DFT results

formula & case & method & remark & result \\
\hline
ferroelectric o-phase (Pca21) HfO$_{2}$ (001) layer between two grounded N-terminated HfN (111) contacts & film of 8 cation layers, rocksalt HfN strained to the film lattice, monodomain with sharp interfaces, P relative to cubic fluorite, layers numbered from one interface to the other in the direction of P & r2SCAN+rVV10 & not checked against measurements; the electrode is strained by up to 5.8%; an electrode reconstructed & density of states at the Fermi level in cation plane 7 0.00054 per eV per cation; density of states at the Fermi level in cation plane 8 0.014 per eV per cation \\
a shorted capacitor of polar (Pca21) ZrO2 (001) between Mo(110) electrodes & 8 cation planes thick, bcc Mo strained to fit the film, abrupt single-domain model, polarization counted from cubic fluorite, with 1/2 O removed for each outermost cation at its top interface, polarized toward the top interface, planes counted from the interface that the polarization points away from & r2SCAN+rVV10 & not checked against measurements & density of states at the Fermi level in cation plane 7 0.021 per eV per cation; density of states at the Fermi level in cation plane 8 0.23 per eV per cation \\
metal-ferroelectric-metal stack of (001)-oriented P4mm PbZr$_{0.5}$Ti$_{0.5}$O$_{3}$ and Ni(001) electrodes at zero bias & 17 cation planes thick, ending in PbO, ordered alloy, fcc Ni strained to fit the film, single domain, planes counted from the interface that the polarization points away from & r2SCAN+rVV10 & not checked against measurements; an interface reacted & density of states at the Fermi level in cation plane 7 7.1e-06 per eV per cation; density of states at the Fermi level in cation plane 8 7.1e-07 per eV per cation; density of states at the Fermi level in cation plane 9 9.5e-07 per eV per cation; density of states at the Fermi level in cation plane 10 1e-06 per eV per cation; density of states at the Fermi level in cation plane 11 5.7e-06 per eV per cation; density of states at the Fermi level in cation plane 12 2.3e-05 per eV per cation \\
a shorted capacitor of polar (Pca21) Hf0.5Zr0.5O2 (001) between O-ended IrO2(100) electrodes & 8 cation planes thick, ordered alloy, rutile IrO2 strained to fit the film, abrupt single-domain model, polarization counted from cubic fluorite, with 1/2 O added for each outermost cation at its top interface, polarized toward the top interface, reached by spontaneous reversal from the opposite polarity, planes counted from the interface that the polarization points away from & r2SCAN+rVV10 & not checked against measurements & density of states at the Fermi level in cation plane 7 0.0025 per eV per cation; density of states at the Fermi level in cation plane 8 0.040 per eV per cation \\
short-circuited Pt(111)/wurtzite Al$_{0.67}$Sc$_{0.33}$N(0001)/Pt(111) capacitor & 8 cation planes thick, ordered alloy with zigzag chains of the rarer cation, fcc Pt strained to fit the film, abrupt single-domain model, polarized from bottom to top, with one added N atom in the layer of cation plane 7 from the bottom, one per 55 Å², neutral cell, planes counted from the interface that the polarization points away from & r2SCAN+rVV10 & not checked against measurements & density of states at the Fermi level in cation plane 7 0.048 per eV per cation; density of states at the Fermi level in cation plane 8 0.042 per eV per cation \\
short-circuited RuAl(110)/Hf$_{0.5}$Zr$_{0.5}$O$_{2}$(001)/RuAl(110) capacitor with a ferroelectric Pca2_1 film & 8 cation planes thick, ordered alloy, CsCl-type RuAl strained to fit the film, abrupt single-domain model, polarization counted from cubic fluorite, with 1 O added for each outermost cation at its top interface, polarized toward the top interface, planes counted from the interface that the polarization points away from & r2SCAN+rVV10 & not checked against measurements & density of states at the Fermi level in cation plane 7 0.0030 per eV per cation; density of states at the Fermi level in cation plane 8 0.041 per eV per cation \\
ferroelectric o-phase (Pca21) Hf$_{0.5}$Zr$_{0.5}$O$_{2}$ (001) layer between two grounded Ta-terminated TaN (111) contacts & 8 cation planes thick, ordered alloy, rock-salt TaN strained to fit the film, abrupt single-domain model, polarization counted from cubic fluorite, with 1/2 O removed for each outermost cation at its top interface, polarized away from the top interface, planes counted from the interface that the polarization points away from & r2SCAN+rVV10 & not checked against measurements; an electrode reconstructed & density of states at the Fermi level in cation plane 7 0.0080 per eV per cation; density of states at the Fermi level in cation plane 8 0.19 per eV per cation \\
shorted capacitor of wurtzite Al0.67Sc0.33N (0001) on Pt(111) and under Nb-ended NbN(111) & 8 cation planes thick, ordered alloy with zigzag chains of the rarer cation, fcc Pt and rock-salt NbN strained to fit the film, abrupt single-domain model, polarized toward the top interface, planes counted from the interface that the polarization points away from & r2SCAN+rVV10 & not checked against measurements; the top electrode is strained by up to 5.0% & density of states at the Fermi level in cation plane 7 0.0085 per eV per cation; density of states at the Fermi level in cation plane 8 0.038 per eV per cation \\
short-circuited Al(111)/wurtzite Al$_{0.67}$Sc$_{0.33}$N(0001)/Al(111) capacitor & 8 cation planes thick, ordered alloy with zigzag chains of the rarer cation, fcc Al strained to fit the film, abrupt single-domain model, polarized from bottom to top, with one N vacancy in the layer of cation plane 3 from the bottom, one per 55 Å², neutral cell, planes counted from the interface that the polarization points away from & r2SCAN+rVV10 & not checked against measurements; an electrode reconstructed & density of states at the Fermi level in cation plane 7 0.0082 per eV per cation; density of states at the Fermi level in cation plane 8 0.056 per eV per cation \\
short-circuited Mo(110)/wurtzite Al$_{0.67}$Sc$_{0.33}$N(0001)/Mo(110) capacitor & 8 cation planes thick, ordered alloy with zigzag chains of the rarer cation, bcc Mo strained to fit the film, abrupt single-domain model, polarized from bottom to top, with one N vacancy in the layer of cation plane 6 from the bottom, one per 83 Å², neutral cell, planes counted from the interface that the polarization points away from & r2SCAN+rVV10 & not checked against measurements & density of states at the Fermi level in cation plane 7 0.013 per eV per cation; density of states at the Fermi level in cation plane 8 0.060 per eV per cation \\
metal-ferroelectric-metal stack of (001)-oriented P4mm BaTiO$_{3}$ and Pt(001) electrodes at zero bias & N = 17 cation planes, BaO terminating layer, fcc Pt strained to fit the film, abrupt monodomain model, 100% Sr on the outermost cation sites of the top interface, P pointing away from the top interface, layer index starting at the interface P points away from & r2SCAN+rVV10 & not checked against measurements & density of states at the Fermi level in cation plane 7 9.2e-07 per eV per cation; density of states at the Fermi level in cation plane 8 9.9e-06 per eV per cation; density of states at the Fermi level in cation plane 9 6.7e-08 per eV per cation; density of states at the Fermi level in cation plane 10 2.9e-06 per eV per cation; density of states at the Fermi level in cation plane 11 4.5e-08 per eV per cation; density of states at the Fermi level in cation plane 12 2.5e-05 per eV per cation \\
ferroelectric o-phase (Pca21) Hf$_{0.5}$Zr$_{0.5}$O$_{2}$ (001) layer between two grounded O-terminated RuO$_{2}$ (100) contacts & 8 cation planes thick, ordered alloy, rutile RuO2 strained to fit the film, abrupt single-domain model, polarization counted from cubic fluorite, with 1/2 O removed and 1/2 N added for each outermost cation at its top interface, polarized toward the top interface, planes counted from the interface that the polarization points away from & r2SCAN+rVV10 & not checked against measurements; an electrode reconstructed; the film became distorted at an interface & density of states at the Fermi level in cation plane 7 0.0025 per eV per cation; density of states at the Fermi level in cation plane 8 0.059 per eV per cation \\
ferroelectric o-phase (Pca21) Hf$_{0.5}$Zr$_{0.5}$O$_{2}$ (001) layer between two grounded Ti-terminated TiN (111) contacts & 8 cation planes thick, ordered alloy, rock-salt TiN strained to fit the film, single domain, polarization counted from cubic fluorite, with Sn in place of all the outermost cations at its top interface, polarized away from the top interface, planes counted from the interface that the polarization points away from & r2SCAN+rVV10 & not checked against measurements; an interface reacted; the film became distorted at an interface & density of states at the Fermi level in cation plane 7 0.026 per eV per cation; density of states at the Fermi level in cation plane 8 0.27 per eV per cation \\
Pca2_1 HfO$_{2}$(001) ferroelectric capacitor with Co-terminated CoSi$_{2}$(001) electrodes under short-circuit boundary conditions & 8 cation planes thick, fluorite-type CoSi2 strained to fit the film, abrupt single-domain model, polarization counted from cubic fluorite, polarized from bottom to top, with one O moved from the film's outermost layer into the electrode at the bottom interface, one per 52 Å², neutral cell, planes counted from the interface that the polarization points away from & r2SCAN+rVV10 & not checked against measurements; the electrode is strained by up to 5.6% & density of states at the Fermi level in cation plane 7 0.0096 per eV per cation; density of states at the Fermi level in cation plane 8 0.16 per eV per cation \\
(001)-oriented LaNiO$_{3}$/P4mm-KNbO$_{3}$/LaNiO$_{3}$ heterostructure with LaO-terminated electrodes under short-circuit boundary conditions & 17 cation planes thick, ending in NbO2, cubic perovskite LaNiO3 strained to fit the film, started as one domain, polarity named as it started, planes counted from the interface that the polarization points away from & r2SCAN+rVV10 & not checked against measurements; the film split into two opposed domains, so its polarization and field are only means & density of states at the Fermi level in cation plane 7 0.30 per eV per cation; density of states at the Fermi level in cation plane 8 0.0055 per eV per cation; density of states at the Fermi level in cation plane 9 0.57 per eV per cation; density of states at the Fermi level in cation plane 10 0.0096 per eV per cation; density of states at the Fermi level in cation plane 11 0.86 per eV per cation; density of states at the Fermi level in cation plane 12 0.011 per eV per cation \\